Compound; System; Theory; Spin-up minus spin-down electron count in the atom's Voronoi cell [electrons]
beta-Si3N4; complex formed by Al replacing Si and an O interstitial (Al(Si)–O(i)), charge +1, spin 1, about C1 symmetry, nucleus: O with 1 N at 1.45 Å and 1 Al at 1.92 Å, part of the defect, 3.63 Å from the atom with the most spin; r2SCAN on HSE06 geometries; 0.367